DFT results

Q: What does r2SCAN meta-GGA give for Nb3Sb [P42/mmc] (under -2.4% of biaxial strain in the (001) plane)?
A: The density of states within about 0.4 eV of the Fermi level is 0.492 states/eV per atom.

Q: What does DFT (PBEsol) give for Hf4TiCN4 [Cm]?
A: The density of states within about 0.4 eV of the Fermi level is 0.285 states/eV per atom.